DFT results

| Formula | Symmetry | System | Functional | Remark | Result |
|---|---|---|---|---|---|
| NiRu3Mo2 | P-6m2, hexagonal | strained +6.75% in shear between [11-20] and [1-100] | DFT (LDA) | - | DOS within ~0.2 eV of E_F 1.188 states/eV per atom; largest local magnetic moment (spin contribution) 0.000 μB |
| InAg2Sc | Fm-3m, cubic | - | DFT-PBEsol | - | resistivity ρ at 300 K 19.4 μΩ-cm |
| HgPbSe2 | P-4m2 | +3% biaxial strain in the (110) plane | DFT-PBEsol | - | mean atomic volume 33.7 Å³ per atom |
| GaTiZr4 | P4/mmm, tetragonal | - | DFT-PBEsol | - | lowest ω_opt(Γ) (< 0 if imaginary) 61.80 cm-1; phonon-limited in-plane resistivity ρ_ab at 300 K 53.11 μΩ-cm; c-axis ρ_e-ph at 300 K 125.3 μΩ-cm; electron-phonon coupling constant λ 1.125; electronic mean free path ℓ at 300 K 1.861 nm |
| TaHf2C2N | I4mm, tetragonal | - | DFT-PBEsol | - | elastic stiffness constant C33 609.0 GPa; elastic stiffness constant C44 169.5 GPa; unscreened plasma energy averaged over polarisation directions 6.264 eV; unscreened plasma energy in the basal plane 6.940 eV; free-carrier plasma energy in the c direction 4.627 eV; directionally averaged resistivity–mean free path product 10.46 10⁻¹⁶ Ω m² |
| Al2In3As5 | R3m, rhombohedral | - | GFN1-xTB (tight binding) | without LO-TO splitting | maximum zone-center phonon frequency (no LO-TO splitting) 328 cm-1 |
| ZnGa2SeSTe2 | P1 | -2% biaxial strain in the (100) plane | DFT-PBEsol | - | mean atomic volume 25.2 Å³ per atom |
| Sn2Au2Ba | I4/mmm, tetragonal | fixed BaAu2Ga2 cell | DFT-HSE06 | - | lowest ω_opt(Γ) (< 0 if imaginary) 51.95 cm-1 |